Computed values

compound & space group & method & V/N [Å^3/atom] \\
\hline
HfTi2C2 & R-3m & r²SCAN & 13.2 \\